First-principles data

orthorhombic CCoNd$_{2}$ in #71 | r²SCAN (remark: 4f moments left out) | maximum local moment m$_{max}$ 1.09 μB | net magnetization 0.00 T | Fermi-level spin polarization magnitude 0.00 % | FM stabilisation energy against the most favourable competing order -47 meV per magnetic atom
monoclinic Ag$_{2}$GeHgS$_{3}$Te in #8 | HSE | magnetization M 0.0 μB/atom
rhombohedral CuGePSe in #160 | r²SCAN | ΔH$_{f}$ -0.2 eV atom⁻¹
tetragonal GeMg$_{2}$Se$_{4}$ in #82 | the study of doping limits (r²SCAN+rVV10, against HSE06's band edges) | n-type pinning energy below the CBM 0.33 eV | p-type dopability limit above the valence band edge 0.68 eV
cubic Pt$_{5}$Se$_{8}$ in #216 | RPBE (remark: +1.15 eV on another face) | RPBE ΔΔE_ads (H − CO) 0.48 eV
tetragonal Cu$_{2}$SrZn$_{9}$ in #141 | r²SCAN | magnetization M 0.0 μB/atom
MnNi3Ge2 in P63/mmc | r²SCAN | maximum local moment m$_{max}$ 3.85 μB | net magnetization 0.00 T | Fermi-level spin polarization magnitude 0.00 % | FM stabilisation energy against the most favourable competing order -16 meV per magnetic atom
tetragonal La$_{2}$SrTe$_{4}$ in #122 | r²SCAN+rVV10 | density 6.26 g/cm^3 | formation energy ΔE$_{cp}$ relative to the most competing phases 0 meV atom⁻¹ | cohesion energy 4.82 eV atom⁻¹
monoclinic Fe$_{3}$Sb$_{8}$Zn in #10, (2 1 2) face | r²SCAN | specific surface energy 0.6 J/m2
orthorhombic Ag$_{2}$Y$_{3}$Zn$_{9}$ in #71, Va$_{\mathrm{Zn}}^{0}$ defect, Zn-rich | r²SCAN+rVV10 | energy of formation 1.2 eV
orthorhombic O$_{3}$Sn$_{2}$Sr in #54, scheme: MBD-FI, parts: layers | HSE06 without dispersion (on r²SCAN+rVV10's structures) | HSE06 interlayer binding energy without van der Waals correction -0.2 meV/Å²
cubic InNNi$_{3}$ in #221, (1 1 1) face, no spin | r²SCAN | specific surface energy 1.5 J/m2
hexagonal Cs$_{6}$MgTe$_{4}$ in #186 | r²SCAN+rVV10 | magnetization M 0.0 μB/atom
orthorhombic AlO$_{6}$Y$_{3}$ in #36, (1 1 0) face | HSE06, as a correction to r²SCAN+rVV10 | HSE06 ionization potential of the most stable surface 6.11 eV | HSE06 electron affinity 0.02 eV
orthorhombic B$_{8}$Mn$_{3}$Mo$_{3}$ in #25 | r²SCAN | density 7.21 g/cm^3 | formation energy ΔE$_{cp}$ relative to the most competing phases 26 meV atom⁻¹ | cohesion energy 5.88 eV atom⁻¹ | N(E$_{F}$) 0.34 per eV per atom
tetragonal Se$_{4}$TeZn$_{5}$ in #82, (1 3 0) face | r²SCAN+rVV10 | specific surface energy 0.7 J/m2